Formula, Space group, System, Functional, Maximum PM-phase persistent d-shell moment [Bohr magnetons], Maximum instantaneous local moment of a d shell [Bohr magnetons]
Sc2Pt9Bi, "P4/mmm, tetragonal", "Pd incorporated on the Pt sublattice (Pd_{Pt}) (site 3 of 4), 1 out of 18", PBEsol+DMFT, 0.031, 0.769
NbTeBr3, "P2/c, monoclinic", "neutral Te monovacancy (V_{Te}), 40 atoms per supercell", PBEsol+DMFT, 0.069, 1.597